{"compound": "alpha-aluminum oxide", "space_group": "#167", "system": "manganese-on-aluminum substitution (Mn_Al), charge 0, spin 2, about C1 symmetry, nucleus: O with 3 Al at 1.83 to 1.96 Å and 1 Mn at 2.08 Å, 2.08 Å from the atom with the most spin", "method": "r²SCAN on HSE06 geometries", "remark": "in a test radical the isotropic part was over 25% off the all-electron value", "isotropic hyperfine interaction with the oxygen-17 nucleus [MHz]": -11.9, "electron–nuclear dipolar coupling constant T for ¹⁷O (A∥ = A_iso + 2T) [MHz]": -2.04}
{"compound": "tetragonal STO", "system": "molybdenum-on-titanium substitution (Mo_Ti), charge -1, spin 3/2, about C4h symmetry, nucleus: O with 1 Ti at 1.88 Å, 1 Mo at 2.02 Å and 4 Sr at 2.78 to 2.80 Å, 2.02 Å from the atom with the most spin, mean of 6 alike", "method": "r²SCAN on HSE06 geometries", "remark": "some of the distortion may be the host's own; in a test radical the isotropic part was over 25% off the all-electron value", "isotropic hyperfine interaction with the oxygen-17 nucleus [MHz]": 0.73, "electron–nuclear dipolar coupling constant T for ¹⁷O (A∥ = A_iso + 2T) [MHz]": 0.40}
{"compound": "baddeleyite-type hafnia", "system": "complex formed by a scandium-on-hafnium substitution and a copper interstitial (Sc_Hf–Cu_i), charge +1, spin 1/2, about C1 symmetry, nucleus: O with 1 Cu at 1.90 Å, 2 Hf at 2.10 to 2.17 Å and 1 Sc at 2.22 Å, 1.9 Å from the atom with the most spin", "method": "r²SCAN on HSE06 geometries", "remark": "in a test radical the isotropic part was over 25% off the all-electron value", "isotropic hyperfine interaction with the oxygen-17 nucleus [MHz]": -37.0, "electron–nuclear dipolar coupling constant T for ¹⁷O (A∥ = A_iso + 2T) [MHz]": -18.7}
{"compound": "wurtzite zinc oxide", "space_group": "#186", "system": "complex formed by a copper-on-zinc substitution and a sulfur-on-oxygen substitution (Cu_Zn–S_O), charge +2, spin 1/2, about C1 symmetry, nucleus: O with 4 Zn at 1.97 to 2.00 Å, 2.87 Å from the atom with the most spin", "method": "PBEsol on HSE06 geometries", "isotropic hyperfine interaction with the oxygen-17 nucleus [MHz]": -3.85, "electron–nuclear dipolar coupling constant T for ¹⁷O (A∥ = A_iso + 2T) [MHz]": -1.24, "¹⁷O quadrupole coupling constant [MHz]": -0.70, "Voronoi atomic spin population ρ [electrons]": 0.007}
{"compound": "β-gallium(III) oxide", "space_group": "#12", "system": "complex formed by an iron-on-gallium substitution and a zinc-on-gallium substitution (Fe_Ga–Zn_Ga), charge -1, spin 5/2, on the Ga site with 4 O at a mean 1.84 Å and the Ga site with 6 O at a mean 2.00 Å, about C1 symmetry, nucleus: O with 3 Ga at 1.86 to 2.08 Å and 1 Fe at 2.07 Å, 2.07 Å from the atom with the most spin", "method": "r²SCAN on HSE06 geometries", "remark": "in a test radical the isotropic part was over 25% off the all-electron value", "isotropic hyperfine interaction with the oxygen-17 nucleus [MHz]": -11.3, "electron–nuclear dipolar coupling constant T for ¹⁷O (A∥ = A_iso + 2T) [MHz]": -3.06}
{"compound": "cubic yttria", "system": "complex formed by a calcium-on-yttrium substitution and a hafnium-on-yttrium substitution (Ca_Y–Hf_Y), charge -1, spin 1/2, on the Y site with 6 O at a mean 2.28 Å and the Y site with 6 O at a mean 2.28 Å, about C1 symmetry, nucleus: O with 4 Y at 2.21 to 2.28 Å, 4.16 Å from the atom with the most spin", "method": "DD-PBE0 on HSE06 geometries", "isotropic hyperfine interaction with the oxygen-17 nucleus [MHz]": -14.7, "electron–nuclear dipolar coupling constant T for ¹⁷O (A∥ = A_iso + 2T) [MHz]": -3.33, "¹⁷O quadrupole coupling constant [MHz]": -0.86, "Voronoi atomic spin population ρ [electrons]": 0.064}
{"compound": "monoclinic zirconium dioxide", "system": "complex formed by a lanthanum-on-zirconium substitution and a nitrogen-on-oxygen substitution (La_Zr–N_O), charge +1, spin 1/2, on the O site with 3 Zr at a mean 2.09 Å, about C1 symmetry, nucleus: O with 3 Zr at 2.08 to 2.12 Å, 2.7 Å from the atom with the most spin", "method": "PBEsol on HSE06 geometries", "isotropic hyperfine interaction with the oxygen-17 nucleus [MHz]": -9.60, "electron–nuclear dipolar coupling constant T for ¹⁷O (A∥ = A_iso + 2T) [MHz]": -6.22, "¹⁷O quadrupole coupling constant [MHz]": -0.97, "Voronoi atomic spin population ρ [electrons]": 0.039}
{"compound": "A-type lanthana", "system": "vanadium-on-lanthanum substitution, charge 0, spin 1, about C3v symmetry, nucleus: O with 5 La at 2.43 to 2.80 Å, 3.46 Å from the atom with the most spin, mean of 3 alike", "method": "HSE06", "isotropic hyperfine interaction with the oxygen-17 nucleus [MHz]": -0.48, "electron–nuclear dipolar coupling constant T for ¹⁷O (A∥ = A_iso + 2T) [MHz]": -0.32, "¹⁷O quadrupole coupling constant [MHz]": 1.22, "asymmetry parameter of the electric-field-gradient (EFG) tensor": 0.11, "Voronoi atomic spin population ρ [electrons]": 0.002, "net p-electron spin within the atom's projector augmented-wave sphere [electrons]": 0.001}